DFT results

## YSc₃O₆ in No. 148
GGA-PBEsol results
C33: 197.8 GPa
C44: 59.81 GPa
isotropic Poisson ratio (VRH): 0.272
longitudinal sound speed in the polycrystalline material: 7.786 km s⁻¹
isotropic aggregate V_S: 4.359 km s⁻¹
Θ_D (elastic): 614.2 K

## MoRu₅Si₄ in No. 123
r²SCAN results
C33: 500.8 GPa
C44: 88.33 GPa
isotropic Poisson ratio (VRH): 0.312
longitudinal sound speed in the polycrystalline material: 6.951 km s⁻¹
isotropic aggregate V_S: 3.630 km s⁻¹
Θ_D (elastic): 517.2 K